Computed values

formula & space group & system & functional & remark & result \\
\hline
ferroelectric orthorhombic (Pca2_1) HfO2 with 3.12% uncompensated oxygen vacancies (per O site) & - & clamped to the polar phase's (111) plane at +2% biaxial strain, in its own lowest orientation, Hf32O62 cell & r2SCAN+rVV10 & - & volume per cation site 33.74 Å3; average in-plane stress (positive = tensile, negative = compressive) 6.8 GPa \\
exchange reaction MoO2Br2(g) + In(CH3)3(g) → MoO2(CH3)Br(g) + In(CH3)2Br(g) & - & - & r2SCAN-D4//ωB97X-D3(BJ) & not checked against measurements & 298 K reaction enthalpy -51.1 kJ mol⁻¹ \\
zircon-type ZrSiO4 & - & Al–H defect pair (Al_Si–H_i), charge 0, C1 symmetry, local vibrational mode: the 4th highest of 4, mostly of atoms other than the defect's H, in a phonon gap & r²SCAN & may lie within the host's longitudinal optical band & fraction of the mode's kinetic energy on one O atom 0.98 Å from the defect H atom 0.57; fraction of the mode's kinetic energy on a nearby Al atom 0.22; mode kinetic energy fraction on the defect H 0.06 \\
amorphous ternary oxide containing gallium and zinc in a mole ratio of 1 to 5 & - & O atom (bonded to 3 Zn; to 4 Zn without the defect; 3.49 Å from the defect) at interstitial H (charge +1; as a hydroxyl; nearest metals Zn at 2.4 Å, Zn at 2.5 Å, Zn at 2.5 Å, Zn at 2.6 Å and Zn at 2.6 Å) & LAK on r2SCAN geometries & such values missed their lab check; a learned potential made the glass & ¹⁷O quadrupole coupling C_Q (eQV_zz/h) 3.87 MHz \\
hydroxylated α-cristobalite SiO2(101) (single silanols, 4.9 OH/nm²) & - & band of the O-H stretch of hydrogen-bonded OH bonded to Si (one mode per cell) at the reacting site before the step O-HfCl3* + H2Se → O-HfCl2(SeH)* + HCl (earlier: HfCl4 binds at O-H and loses Cl as HCl), 1.6 nm² cell & r2SCAN+rVV10 & - & average length of the bonds undergoing the stretching vibration 0.969 angstrom; Cartesian harmonic force constant k coupling the two atoms along their bond 45.3 eV/Å²; H···Cl hydrogen-bond length 2.26 angstrom \\
single hafnium atom on the (110) face of copper & - & - & transition-state theory on RPBE with r2SCAN+rVV10's prefactor & the same calculation in r2SCAN+rVV10 missed its lab check on barriers; the adatom is metastable, as it's lower once it enters or rearranges the surface; the adatom is partly embedded, or the surface buckles under it; the prefactor is assumed, and may be tenfold off & rate constant k_hop(25 °C) per path, easiest direction 1.4e+08 s⁻¹; rate constant k_hop(100 °C) per path, easiest direction 1e+09 s⁻¹; rate constant k_hop(250 °C) per path, easiest direction 9.5e+09 s⁻¹; rate constant k_hop(400 °C) per path, easiest direction 3.3e+10 s⁻¹ \\
TeO2 (amorphous) & - & reaction Te-O + NH3 → Te-NH2 + H-O of one molecule with one Te-O bond, at one 1.84 Å bond picked for a low transition state, with the attacked Te bonded to 4 O, and the leaving O to 1 Te & r2SCAN+rVV10 & a learned potential made the glass & ZPE(pre-reaction complex) − ZPE(free molecule) − ZPE(empty glass) 0.16 eV \\
initially bare W(110), then modified (added F: 28.3 per nm²) & - & recoil ejection of F from the surface, kick along the outward normal to the F atom, which has 1 F-W bond to the surface and is outermost, 0.85 nm² cell at 0 K & r2SCAN molecular dynamics & this method missed its lab check on differences between elements' cohesive energies; from the kinematics of one elastic head-on hit from behind, so not a sputtering threshold & minimum He ion energy needed to transfer the threshold recoil energy 11.5 eV; minimum Ne ion energy needed to transfer the threshold recoil energy 6.60 eV; minimum Ar ion energy needed to transfer the threshold recoil energy 7.55 eV; minimum Kr ion energy needed to transfer the threshold recoil energy 10.9 eV; minimum Xe ion energy needed to transfer the threshold recoil energy 14.9 eV; incident e⁻ energy at the onset of ejection by direct momentum transfer 54.2 keV \\
AlN & - & Sr at the Al position (Sr_Al), net spin 3 μB at charge +2 and 2 μB at charge +1, in a metastable form at charge +1 & DD-r2SCAN + one-dimensional multiphonon theory with HSE06 coupling & the spin is unsure; such values missed their lab check badly, and real capture can be far faster & hole capture cross section by direct multiphonon emission at 300 K for the defect in charge state +1 1.6e-18 cm² \\
hexagonal La2O3 & P-3m1 & Zr–vacancy defect pair (Zr_La–V_O), charge +1, on the O site with 6 La at 2.73 Å, atom: Zr with 5 O at 2.05 to 2.23 Å, part of the defect & r²SCAN & - & ground-state Bader charge of Zr 1.88 e \\
Ti2AlC & P63/mmc & Ga interstitial migration & optB86b-vdW on r2SCAN geometries & not checked against measurements & migration energy in the (001) plane 0.11 eV; upper bound on the 3D migration barrier 7.15 eV; solution energy at the highest saddle point, relative to bulk Ga 0.40 eV \\
Al2O3(1-102) (α phase) with a fluorinated surface of 8.2 terminal and 8.2 bridging F per square nanometre & - & etch step *AlF + *O + HCl(g) → *AlF-Cl + *O-H (HCl splitting its H-Cl bond), at a site with one Al that starts bonded to O at 1.83, O at 1.85, O at 1.88, O at 1.94, O at 2.00 and F at 1.93 Å, 1.22 nm² cell & HSE06-D3(BJ)//r2SCAN+rVV10 & the surface is metastable, as it has a lower form & calculated electronic gap of the starting thin slab model, counting surface states 7.52 eV; slab valence band maximum (VBM) including surface states, relative to vacuum, before reaction -12.47 eV; slab conduction band minimum (CBM) including surface states, relative to vacuum, before reaction -4.95 eV \\